{"compound": "V5Si3", "space_group": "P63/mcm", "method": "PBEsol", "unit-cell edge length a [Å]": 7.054, "c lattice constant [Å]": 4.779, "volumetric mass density [g/cm³]": 5.466, "average nearest-neighbor distance [Å]": 2.427, "measured": "a = 7.121, c = 4.832 Å (hexagonal, stabilized by carbon, boron or nitrogen), density 5.27 g/cm³ (hexagonal, Mn5Si3 type, phase marked (C) in the table)"}
{"compound": "SnSi3S8", "space_group": "C2", "method": "PBE", "unit-cell edge length a [Å]": 8.157, "cell parameter along the b axis [Å]": 8.947, "c lattice constant [Å]": 8.205, "volumetric mass density [g/cm³]": 2.548, "average nearest-neighbor distance [Å]": 2.174, "lattice parameter β (conventional cell) [degrees]": 90.11}